When hole transport in Cu2InGaTe4 [#121] is calculated with r2SCAN + SOC (remark: The undoped crystal's own electrons and holes change the coefficient by 10 μV/K or more up to 10¹⁸ per cm³ at 300 K, up to 10¹⁹ at 600 K and up to 10²⁰ at 900 K, and the second set's often at heavier doping and lower temperature too. Those values, of which some even have their sign reversed, hang on the gap, and on giving electrons and holes the same relaxation time. r2SCAN usually makes a gap too narrow. HSE06 gives these bands a gap of 0.62 eV), the 300 K Seebeck coefficient when doped to 1e+18 carriers per cubic centimeter is 182 uV/K, the 300 K Seebeck coefficient when doped to 1e+19 carriers per cubic centimeter is 238 uV/K, the 300 K Seebeck coefficient when doped to 1e+20 carriers per cubic centimeter is 91 uV/K and the 300 K Seebeck coefficient when doped to 1e+21 carriers per cubic centimeter is 33 uV/K.
When hole transport in HoWO4Cl [#12] is calculated with HSE06, the 300 K Seebeck coefficient when doped to 1e+18 carriers per cubic centimeter is 716 uV/K, the 300 K Seebeck coefficient when doped to 1e+19 carriers per cubic centimeter is 518 uV/K, the 300 K Seebeck coefficient when doped to 1e+20 carriers per cubic centimeter is 318 uV/K and the 300 K Seebeck coefficient when doped to 1e+21 carriers per cubic centimeter is 108 uV/K.
We ran r2SCAN + SOC on hole transport in SrAl2SiO3N2 [#19] (remark: The holes are so heavy that they may hop rather than move in bands, which the calculation assumes) and found that its 300 K Seebeck coefficient when doped to 1e+18 carriers per cubic centimeter is 709 uV/K, its 300 K Seebeck coefficient when doped to 1e+19 carriers per cubic centimeter is 511 uV/K, its 300 K Seebeck coefficient when doped to 1e+20 carriers per cubic centimeter is 314 uV/K and its 300 K Seebeck coefficient when doped to 1e+21 carriers per cubic centimeter is 123 uV/K.
We ran HSE06 + SOC on n-type carriers in o-zirconium(IV) nitride and found that its 300 K Seebeck coefficient when doped to 1e+18 carriers per cubic centimeter is -652 uV/K, its 300 K Seebeck coefficient when doped to 1e+19 carriers per cubic centimeter is -453 uV/K, its 300 K Seebeck coefficient when doped to 1e+20 carriers per cubic centimeter is -255 uV/K and its 300 K Seebeck coefficient when doped to 1e+21 carriers per cubic centimeter is -58 uV/K.
We ran HSE06 + SOC on holes in Na3AlH6 [P21/c] and found that its 300 K Seebeck coefficient when doped to 1e+18 carriers per cubic centimeter is 590 uV/K, its 300 K Seebeck coefficient when doped to 1e+19 carriers per cubic centimeter is 393 uV/K, its 300 K Seebeck coefficient when doped to 1e+20 carriers per cubic centimeter is 202 uV/K and its 300 K Seebeck coefficient when doped to 1e+21 carriers per cubic centimeter is 63 uV/K.
When hole transport in Cu2SiO3 [#44] is calculated with r2SCAN + SOC (remark: The undoped crystal's own electrons and holes change the coefficient by 10 μV/K or more up to 10¹⁸ per cm³ at 600 K and up to 10¹⁹ at 900 K, and the second set's often at heavier doping and lower temperature too. Those values, of which some even have their sign reversed, hang on the gap, and on giving electrons and holes the same relaxation time. r2SCAN usually makes a gap too narrow. HSE06 gives these bands a gap of 2.34 eV; The holes are so heavy that they may hop rather than move in bands, which the calculation assumes), the 300 K Seebeck coefficient when doped to 1e+18 carriers per cubic centimeter is 768 uV/K, the 300 K Seebeck coefficient when doped to 1e+19 carriers per cubic centimeter is 570 uV/K, the 300 K Seebeck coefficient when doped to 1e+20 carriers per cubic centimeter is 374 uV/K and the 300 K Seebeck coefficient when doped to 1e+21 carriers per cubic centimeter is 191 uV/K.
When holes in MgZnSe2 [P3m1] is calculated with HSE06 + SOC, the 300 K Seebeck coefficient when doped to 1e+18 carriers per cubic centimeter is 563 uV/K, the 300 K Seebeck coefficient when doped to 1e+19 carriers per cubic centimeter is 366 uV/K, the 300 K Seebeck coefficient when doped to 1e+20 carriers per cubic centimeter is 178 uV/K and the 300 K Seebeck coefficient when doped to 1e+21 carriers per cubic centimeter is 51 uV/K.
We ran HSE06 + SOC on n-type carriers in SrPtGe3 [#107] and found that its 300 K Seebeck coefficient when doped to 1e+18 carriers per cubic centimeter is -2 uV/K, its 300 K Seebeck coefficient when doped to 1e+19 carriers per cubic centimeter is -2 uV/K, its 300 K Seebeck coefficient when doped to 1e+20 carriers per cubic centimeter is -2 uV/K and its 300 K Seebeck coefficient when doped to 1e+21 carriers per cubic centimeter is -4 uV/K.
We ran r2SCAN + SOC on n-type carriers in magnesium tetrachloroaluminate [#15] and found that its 300 K Seebeck coefficient when doped to 1e+18 carriers per cubic centimeter is -397 uV/K, its 300 K Seebeck coefficient when doped to 1e+19 carriers per cubic centimeter is -207 uV/K and its 300 K Seebeck coefficient when doped to 1e+20 carriers per cubic centimeter is -66 uV/K.
When holes in SnSb2Te4 [R-3m] is calculated with HSE06 + SOC, the 300 K Seebeck coefficient when doped to 1e+18 carriers per cubic centimeter is 233 uV/K, the 300 K Seebeck coefficient when doped to 1e+19 carriers per cubic centimeter is 184 uV/K, the 300 K Seebeck coefficient when doped to 1e+20 carriers per cubic centimeter is 127 uV/K and the 300 K Seebeck coefficient when doped to 1e+21 carriers per cubic centimeter is 31 uV/K.
When n-type carriers in Y3GaC [#221] is calculated with HSE06 + SOC, the 300 K Seebeck coefficient when doped to 1e+18 carriers per cubic centimeter is -33 uV/K, the 300 K Seebeck coefficient when doped to 1e+19 carriers per cubic centimeter is -36 uV/K, the 300 K Seebeck coefficient when doped to 1e+20 carriers per cubic centimeter is -44 uV/K and the 300 K Seebeck coefficient when doped to 1e+21 carriers per cubic centimeter is -31 uV/K.
We ran r2SCAN + SOC on hole transport in Mg2Pt3O8 [#12] and found that its 300 K Seebeck coefficient when doped to 1e+18 carriers per cubic centimeter is 650 uV/K, its 300 K Seebeck coefficient when doped to 1e+19 carriers per cubic centimeter is 453 uV/K, its 300 K Seebeck coefficient when doped to 1e+20 carriers per cubic centimeter is 262 uV/K and its 300 K Seebeck coefficient when doped to 1e+21 carriers per cubic centimeter is 94 uV/K.
We ran r2SCAN + SOC on n-type carriers in In3AlF6 [#69] and found that its 300 K Seebeck coefficient when doped to 1e+18 carriers per cubic centimeter is -570 uV/K, its 300 K Seebeck coefficient when doped to 1e+19 carriers per cubic centimeter is -372 uV/K, its 300 K Seebeck coefficient when doped to 1e+20 carriers per cubic centimeter is -183 uV/K and its 300 K Seebeck coefficient when doped to 1e+21 carriers per cubic centimeter is -46 uV/K.
When n-type carriers in Na2Cu4S3 [#12] is calculated with HSE06 + SOC, the 300 K Seebeck coefficient when doped to 1e+18 carriers per cubic centimeter is -385 uV/K, the 300 K Seebeck coefficient when doped to 1e+19 carriers per cubic centimeter is -199 uV/K, the 300 K Seebeck coefficient when doped to 1e+20 carriers per cubic centimeter is -72 uV/K and the 300 K Seebeck coefficient when doped to 1e+21 carriers per cubic centimeter is -31 uV/K.
When n-type carriers in AgIn5Se8 [#111] is calculated with HSE06 + SOC, the 300 K Seebeck coefficient when doped to 1e+18 carriers per cubic centimeter is -249 uV/K, the 300 K Seebeck coefficient when doped to 1e+19 carriers per cubic centimeter is -92 uV/K and the 300 K Seebeck coefficient when doped to 1e+20 carriers per cubic centimeter is -25 uV/K.
When n-type carriers in Heusler Ru2TiSn [#225] is calculated with HSE06 + SOC, the 300 K Seebeck coefficient when doped to 1e+18 carriers per cubic centimeter is -718 uV/K, the 300 K Seebeck coefficient when doped to 1e+19 carriers per cubic centimeter is -520 uV/K, the 300 K Seebeck coefficient when doped to 1e+20 carriers per cubic centimeter is -323 uV/K and the 300 K Seebeck coefficient when doped to 1e+21 carriers per cubic centimeter is -138 uV/K.
We ran HSE06 on hole transport in PrPt3B [#99] and found that its 300 K Seebeck coefficient when doped to 1e+18 carriers per cubic centimeter is 0 uV/K, its 300 K Seebeck coefficient when doped to 1e+19 carriers per cubic centimeter is 0 uV/K, its 300 K Seebeck coefficient when doped to 1e+20 carriers per cubic centimeter is 0 uV/K and its 300 K Seebeck coefficient when doped to 1e+21 carriers per cubic centimeter is 3 uV/K.
When hole transport in MgZn2TeO6 [#15] is calculated with r2SCAN + SOC, the 300 K Seebeck coefficient when doped to 1e+18 carriers per cubic centimeter is 776 uV/K, the 300 K Seebeck coefficient when doped to 1e+19 carriers per cubic centimeter is 578 uV/K, the 300 K Seebeck coefficient when doped to 1e+20 carriers per cubic centimeter is 380 uV/K and the 300 K Seebeck coefficient when doped to 1e+21 carriers per cubic centimeter is 183 uV/K.
We ran HSE06 + SOC on n-type carriers in ringwoodite (magnesium orthosilicate) and found that its 300 K Seebeck coefficient when doped to 1e+18 carriers per cubic centimeter is -375 uV/K, its 300 K Seebeck coefficient when doped to 1e+19 carriers per cubic centimeter is -187 uV/K and its 300 K Seebeck coefficient when doped to 1e+20 carriers per cubic centimeter is -55 uV/K.
When n-type carriers in strontium hexafluoroaurate [#115] is calculated with HSE06 + SOC, the 300 K Seebeck coefficient when doped to 1e+18 carriers per cubic centimeter is -586 uV/K, the 300 K Seebeck coefficient when doped to 1e+19 carriers per cubic centimeter is -389 uV/K, the 300 K Seebeck coefficient when doped to 1e+20 carriers per cubic centimeter is -212 uV/K and the 300 K Seebeck coefficient when doped to 1e+21 carriers per cubic centimeter is -91 uV/K.
When n-type carriers in Cu2CdSnTe2S2 [#42] is calculated with r2SCAN + SOC (remark: The undoped crystal's own electrons and holes change the coefficient by 10 μV/K or more up to 10¹⁸ per cm³ at 300 K, up to 10¹⁹ at 600 K and up to 10²⁰ at 900 K, and the second set's often at heavier doping and lower temperature too. Those values hang on the gap, and on giving electrons and holes the same relaxation time. r2SCAN usually makes a gap too narrow. HSE06 gives these bands a gap of 0.53 eV), the 300 K Seebeck coefficient when doped to 1e+18 carriers per cubic centimeter is -135 uV/K, the 300 K Seebeck coefficient when doped to 1e+19 carriers per cubic centimeter is -143 uV/K and the 300 K Seebeck coefficient when doped to 1e+20 carriers per cubic centimeter is -51 uV/K.
We ran r2SCAN + SOC on electrons in SiTe [Cm] (remark: The undoped crystal's own electrons and holes change the coefficient by 10 μV/K or more up to 10¹⁸ per cm³ at 600 K and up to 10¹⁹ at 900 K, and the second set's often at heavier doping and lower temperature too. Those values hang on the gap, and on giving electrons and holes the same relaxation time. r2SCAN usually makes a gap too narrow. HSE06 gives these bands a gap of 0.92 eV) and found that its 300 K Seebeck coefficient when doped to 1e+18 carriers per cubic centimeter is -485 uV/K, its 300 K Seebeck coefficient when doped to 1e+19 carriers per cubic centimeter is -297 uV/K, its 300 K Seebeck coefficient when doped to 1e+20 carriers per cubic centimeter is -149 uV/K and its 300 K Seebeck coefficient when doped to 1e+21 carriers per cubic centimeter is -42 uV/K.
When hole transport in pyrite-type MgSe2 [#205] is calculated with HSE06 + SOC, the 300 K Seebeck coefficient when doped to 1e+18 carriers per cubic centimeter is 631 uV/K, the 300 K Seebeck coefficient when doped to 1e+19 carriers per cubic centimeter is 433 uV/K, the 300 K Seebeck coefficient when doped to 1e+20 carriers per cubic centimeter is 237 uV/K and the 300 K Seebeck coefficient when doped to 1e+21 carriers per cubic centimeter is 70 uV/K.
We ran r2SCAN + SOC on n-type carriers in Zn2SeS [#160] and found that its 300 K Seebeck coefficient when doped to 1e+18 carriers per cubic centimeter is -266 uV/K, its 300 K Seebeck coefficient when doped to 1e+19 carriers per cubic centimeter is -102 uV/K and its 300 K Seebeck coefficient when doped to 1e+20 carriers per cubic centimeter is -27 uV/K.